Calculated properties

Compound & Space group & Case & Functional & Remark & Result \\
\hline
In3Ga & Cmmm & under 2 GPa & DFT (LDA) & - & electronic density of states near the Fermi level (within about 0.2 eV) 0.409 states/eV per atom \\
Ge2BiSbS5 & Cm & - & PET-OMat-S (machine-learned potential) & - & volume 25.6 Å³ per atom \\
BaMo2As2 & I4/mmm & - & SevenNet-l3i5 (machine-learned potential) & doubtful: the cell is unstable against strain in DFT & C11 66.24 GPa; C12 91.15 GPa; C13 39.93 GPa; C33 59.21 GPa; C44 26.14 GPa \\
SnGeBi4Te8 & - & sheet & revTPSS & - & m_e* 0.10 m0 \\